{"compound": "Si(001)-(2×1), bare except at the reaction site", "system": "reaction GeH2* → GeH* + H* (decomposition of an adsorbed fragment; the group's H moves to a surface Si atom that is two bonds from its site) bridging the two atoms of one dimer (Si and Si), periodic surface cell, 2.36 nm²", "method": "rev-vdW-DF2//r2SCAN+rVV10", "remark": "r2SCAN+rVV10 missed its lab check on barriers; the path was followed in a higher electronic state", "activation barrier [eV]": 0.69, "reverse barrier [eV]": 1.02}
{"compound": "α-cristobalite SiO₂(101) with a single-silanol density of 4.9 nm⁻²", "system": "reaction O-SiHMe2* + H → O-SiHMe(CH2)* + H2 (hydrogen abstraction by a radical; following O-H* + SiH2Me2 → O-SiHMe2* + H2; the grafted Si is bonded to one O of the surface), slab area 1.63 nm² per cell", "method": "r2SCAN+rVV10", "remark": "not checked against measurements", "activation barrier (from the adsorbed state) [eV]": 0.29, "transition-state energy (relative to the separated reactants) [eV]": 0.21, "reverse barrier (from the adsorbed products) [eV]": 0.38, "overall barrier (largest rise from any state to a later one, desorption included) [eV]": 0.29}